{"compound": "a free-standing (100) film of 6 cation layers cut from polar orthorhombic (Pca21) Hf0.5Zr0.5O2", "system": "polar axis c, Hf and Zr in alternate planes, 1×2 cell, bare, doped with 1 Ge for Hf per 51 Å² cell, dopants in the outermost cation layer at the face with the lower vacuum level before doping", "method": "r2SCAN+rVV10", "remark": "not checked against measurements; the doped film is only metastable", "Ge doping energy ΔE with uptake of GeO2 (rutile) and release of HfO2 (monoclinic) [eV per Ge]": -0.571, "vacuum-level step of the doped film minus that of the undoped film (each as the originally higher-level face minus the other) [eV]": 0.07}
{"compound": "gaseous LaCl3(OMe2)⁻", "system": "doublet, anion of: trichloro(dimethyl ether)lanthanum", "method": "ωB97X-D3(BJ)", "Hirshfeld spin population on the dimethyl ether ligand": 0.09}
{"compound": "wurtzite AlN", "space_group": "P63mc", "system": "Hg on Al's site, net spin 2 μB at charge +1 and 1 μB at charge 0", "method": "r2SCAN", "remark": "such values missed their lab check", "Franck–Condon relaxation energy in charge state +1 after a vertical transition from charge state 0 [eV]": 0.41, "HR factor, q = +1, starting at the q = 0 geometry": 10, "ħΩ (charge +1, +1/0 configuration coordinate) [meV]": 25, "Franck–Condon relaxation energy in charge state 0 after a vertical transition from charge state +1 [eV]": 0.46, "HR factor, q = 0, starting at the q = +1 geometry": 11, "ħΩ (charge 0, +1/0 configuration coordinate) [meV]": 29}
{"compound": "α-cristobalite SiO2(101) with 4.9 single silanols per nm²", "system": "reaction O-AlMe2* + NH2 → O-AlMe(CH2)* + NH3 (hydrogen abstraction by a radical; following O-H* + AlMe3 → O-AlMe2* + CH4; the grafted Al is bonded to one O and one OH of the surface), 1.63 nm² cell", "method": "r2SCAN+rVV10", "remark": "not checked against measurements; no other adsorption site was searched", "reactant adsorption energy (negative if bound) [eV]": -0.38}
{"compound": "S substituting for Al at the (112)[1-10] symmetric tilt grain boundary in θ-CuAl2", "system": "one solute atom per 0.83 nm²", "method": "RPBE", "remark": "not checked against measurements", "impurity segregation energy at the most favourable site with respect to a substitutional lattice site in bulk CuAl2 (negative = exothermic) [eV]": -0.42}
{"compound": "N(CH3)3 loss from AlH2(N(CH3)3)* to give AlH2* + N(CH3)3* on tungsten (110)", "method": "optB88-vdW//rev-vdW-DF2", "remark": "the same calculation in rev-vdW-DF2 missed its lab check", "forward barrier Ea,fwd, referenced to the adsorbed reactant [eV]": 1.08}
{"compound": "Σ9 (221)[1-10] symmetric tilt grain boundary in bcc Nb", "method": "r2SCAN", "remark": "not checked against measurements", "work of separation, W_sep [J m-2]": 3.67}
{"compound": "cation-codoped polar orthorhombic HfO2 containing Y (6.25% of cation sites) and Ta (6.25% of cation sites)", "system": "fully relaxed, single Hf28Y2Ta2O64 SQS", "method": "r2SCAN+rVV10", "volume/cation [Å^3]": 33.30, "mean polar displacement of the anions from their fluorite sites [Å]": 0.285}
{"compound": "a 4-layer stack of WSe2 in AbA BaB AbA BaB stacking", "system": "sites lettered from the bottom, anions in capitals", "method": "rev-vdW-DF2 with spin-orbit coupling", "remark": "not checked against measurements", "energy of the valence band top at the Gamma point measured from the vacuum level above [eV]": -5.054, "contribution of layer 1 from the bottom to the valence band maximum [%]": 10, "contribution of layer 2 from the bottom to the valence band maximum [%]": 40, "contribution of layer 3 from the bottom to the valence band maximum [%]": 40, "contribution of layer 4 from the bottom to the valence band maximum [%]": 10, "conduction band minimum at 0.53 of the way along Γ–K relative to the top vacuum level [eV]": -4.067}
{"compound": "bare Cu(111)", "system": "ordered monolayer of the alcohol C4H10O (R-OH → RO* + ½ H2, R = butyl), 5.21 molecules per nm², 2 per cell", "method": "r2SCAN+rVV10 on rev-vdW-DF2 geometries", "remark": "this kind of calculation missed its lab check; such changes were mostly too negative", "work function change upon coating [eV]": -1.63}
{"compound": "the gas-phase dissociative electron attachment e⁻ + MoCl(NMe2) → MoCl + NMe2⁻", "method": "r2SCAN-D4//ωB97X-D3(BJ)", "remark": "not checked against measurements", "thermochemical threshold Eth(0 K) [eV]": 2.50}
{"compound": "glassy In2O3", "system": "O atom (bonded to 3 In; 3.27 Å from the defect) at an O vacancy (charge 0; the missing O was bonded to 4 In; nearest metals In at 1.8 Å, In at 2.2 Å, In at 2.9 Å, In at 3.0 Å and In at 3.1 Å)", "method": "r2SCAN", "remark": "not checked against measurements; a learned potential made the glass; it may ionize in a larger cell; includes a lasting rearrangement of the glass; with the core hole its sign may differ", "initial-state O 1s binding energy relative to the average for oxygen in the defect-free film [eV]": -0.28, "ΔEB(O 1s, initial state) with respect to the same site in the defect-free cell [eV]": -0.18}